Computed values

With PBEsol, we obtain for orthorhombic Al<sub>4</sub>InP<sub>5</sub> in Imm2, #44 (under +4.5% shear between [100] and [001]) a wavenumber of the lowest-lying optical phonon at the Brillouin zone centre (negative if imaginary) of 71.52 cm⁻¹, a direction-averaged optical dielectric constant of 8.821 and a n<sub>avg</sub> (long-wavelength limit, mean over directions) of 2.970.